First-principles data

| crystal | symmetry | case | measured | theory | remark | net magnetic moment μ [μB/atom] |
|---|---|---|---|---|---|---|
| RuCo$_2$Ni | Cm | - | - | DFT-r2SCAN | - | 1.25 |
| MnFeZrGe2 (manganese iron zirconium germanide) | I-4m2 | pressure: 3 GPa | - | mTASK | - | 1.13 |
| Co2Ni3Al3 | Amm2 | at 7.5 GPa | - | BEEF-vdW | - | 0.14 |
| Ni3Au4 | I4/mmm | +1.2% uniaxial strain along [100] | - | DFT-r2SCAN | - | 0.17 |
| CuRuBr$_6$ | C2/m | - | - | mTASK | - | 0.38 |
| VSb$_3$S$_8$ | R-3m | at the lattice parameters of VSb$_3$Se$_8$ | - | r2SCAN+rVV10 | - | 0.16 |
| GdNi$_4$Ga$_2$Al | R-3m | - | - | PBEsol+SOC | - | 0.88 |
| Hf$_4$CrN$_5$ | R-3m | - | - | DFT-r2SCAN | - | 0.22 |
| MnRu$_4$Pb$_3$ | I4/mmm | (001) plane strained biaxially by +1.6% | - | DFT-HSE06 | - | 0.00 |
| AgFeSnSe$_4$ | Imma | - | - | MVS | - | 0.45 |
| VSnS2Se2 | P-3m1 | - | - | rev-vdW-DF2 | - | 0.17 |
| Fe$_6$PtPd | Fm-3m | +0.5% strain applied along the [001] axis | - | WC | - | 2.08 |
| MgMnRh$_2$ | Fm-3m | at the lattice parameters of MgTaRh$_2$ | - | DFT-r2SCAN | - | 1.08 |
| Ti2Co | I4/mmm | +2.4% uniaxial strain along [110], other dimensions held | - | r2SCAN-L | - | 0.15 |
| MnAlGe | Pmmn | 90° spin-spiral state | MnAlGe (Cu2Sb type, P4/nmm): saturation moment per atom = 0.567 μB (spontaneous moment) | DFT-HSE06 | - | 0.00 |
| alpha-NiMoO$_4$ | - | (100) plane strained biaxially by +1.6% | - | BLYP | - | 0.33 |
| MnTiF$_6$ | Fm-3m | (111) plane strained biaxially by -1% | - | DFT-PBEsol | - | 0.62 |
| Np$_2$Rh$_2$Sn | P4/mbm | - | - | PBEsol+SOC | - | 1.09 |
| Fe$_{14}$CoCd | Cmmm | under biaxial strain of +2.4% in the (001) plane, other dimensions fixed | - | DFT-PBEsol | - | 2.21 |
| HgMnH$_6$ | C2/m | - | - | DFT-HSE06 | - | 0.38 |
| Cu2MnGeS4 | I-42m | +2% biaxial strain in the (001) plane, other dimensions held | - | DFT-r2SCAN | - | 0.62 |
| CdMnTe2 | R3m | - | - | DFT-r2SCAN | not the ground state | 1.25 |
| MnSiN2 | P63/mmc | - | - | MS2 | not the ground state | 0.75 |
| TiRhCoGa | F-43m | - | - | DFT (LDA) | not the ground state | 0.13 |
| Cu$_2$NiSnO$_4$ | P2/m | ferromagnetic alignment | - | HSEsol | - | 0.25 |
| Sr2MnWO6 | P21/c | - | - | PBEsol0 | not the ground state | 0.50 |
| CuCl$_2$ | - | ultrathin sheet, uniaxially strained in-plane by +2.4%, normal to a shortest lattice vector, remaining dimensions unchanged | - | DFT-r2SCAN | - | 0.33 |
| Ti$_2$Pt$_6$B | Fm-3m | - | - | TPSS | - | 0.30 |
| MnCoPd2Ni2 | P2/m | - | - | PBEsol+SOC | - | 1.16 |
| Co$_3$Zn$_2$B$_2$ | Cmmm | at the lattice parameters of Co$_3$Al$_2$B$_2$ | - | DFT-HSE06 | doubtful: the cell isn't fully relaxed | 0.54 |
| Fe$_4$ZnGa$_3$ | R-3m | - | - | DFT-PBEsol | - | 0.51 |
| cubic perovskite TlMnF$_3$ | - | +1% strain applied along the [001] axis | - | B3PW91 | - | 0.00 |